Formula  Space group  Case  Functional  Remark  Result
α-cristobalite SiO2(101) with 4.9 single silanols per nm²  -  O atom (in C2H6AlO3; bonded to H and O; donating an H bond to O) of the adsorbed product of the step O-AlMe2* + O3 → O-AlMe(CH2-OOOH)* (earlier: AlMe3 monomer binds at O-H and loses Me as CH4), coverage 0.61 per nm²  r²SCAN on r²SCAN+rVV10 geometries  the product may have lower forms; less sure, as electrons probably drifted into a level that the hole pulls down  final-state Bader charge of O, including the core-hole charge -0.44 e; adsorbate Bader electron gain in the core-hole state (overstates charge transfer) 0.10
monoclinic hafnium oxide  P21/c  Va_O–S_O complex, O site (3 × Hf, 2.04–2.14 Å), q = +2  DFT-r2SCAN  -  Bader partial charge q on one oxygen atom lying 3.1 Å from the defect center -1.28 e; Bader partial charge q on one oxygen atom lying 3.2 Å from the defect center -1.28 e; mean QTAIM charge q(O) of 2 atoms 3.6 Å from the centre of the defect -1.32 e; Bader partial charge q on one hafnium atom lying 3.6 Å from the defect center 2.62 e; mean QTAIM charge q(O) of 2 atoms 3.7 Å from the centre of the defect -1.31 e; Bader partial charge q on one oxygen atom lying 3.9 Å from the defect center -1.33 e
α-Al2O3  R-3c  interstitial O next to interstitial O, charge 0, atom: O with 1 O at 1.38 Å and 2 Al at 1.75 to 1.80 Å, part of the defect  DFT-r2SCAN  -  ground-state partial charge on oxygen from Bader analysis -0.86 e; O Bader charge variation ΔQ with respect to the perfect lattice 0.81 e